Simulation summary

| Compound | Symmetry | Case | Method | Remark | Result |
|---|---|---|---|---|---|
| Bi$_2$Sb$_2$STe$_5$ | Cm | two-dimensional (2D) nanosheet, 1-layer-thick film | SCAN | - | hole eff. mass (directional harmonic avg.) 0.413 m_e |
| BiRhBr$_6$ | C2 | two-dimensional (2D) nanosheet, 1-layer-thick film | DFT-LDA | doubtful | hole eff. mass (directional harmonic avg.) 4.195 m_e |
| HgNO$_3$I | Pnma | two-dimensional (2D) nanosheet, 1-layer-thick film | DFT-LDA | - | hole eff. mass (directional harmonic avg.) 2.869 m_e |
| KNa2YBr6 | R3 | - | HSE06 hybrid DFT | doubtful | hole eff. mass (directional harmonic avg.) 7.130 m_e |
| NaCuTiF$_6$ | P312 | - | mBJ | doubtful | hole eff. mass (directional harmonic avg.) 7.345 m_e |
| Cd4SiGe3P4As4 | P1 | - | r2SCAN meta-GGA | - | hole eff. mass (directional harmonic avg.) 0.148 m_e; ΔH$_{mix}$ relative to CdSiPAs (Cc) and CdGePAs (Cc) 0.710 meV/atom |
| Al$_4$Se$_5$S | Cm | - | HSE06+D3(BJ) | - | hole eff. mass (directional harmonic avg.) 0.597 m_e; G$_{Hill}$ 25.77 GPa; E$_{Hill}$ 65.27 GPa; max. Γ phonon freq. (computed cell) 469.0 cm⁻¹; ΔH$_{mix}$ relative to Al$_2$S$_3$ (Cmc21) and Al$_2$Se$_3$ (Cmc21) 9.308 meV/atom; Voigt-Reuss-Hill Poisson ratio ν$_{VRH}$ 0.267 |
| Ag$_2$InGaGeO$_6$ | C2 | - | WC | - | hole eff. mass (directional harmonic avg.) 1.655 m_e; ΔH$_{mix}$ relative to Ag$_2$In$_2$GeO$_6$ (C2/m) and Ag$_2$Ga$_2$GeO$_6$ (C2/m) 12.98 meV/atom |